{"formula": "Ti₂NbC₂N(101̄2) surface", "sg": "P6₃/mmc", "xc": "PBEsol", "surface energy [J/m2]": 2.82}
{"formula": "Bi8SiF6", "sg": "P422", "case": "(112) surface", "xc": "r2SCAN", "surface energy [J/m2]": 0.15}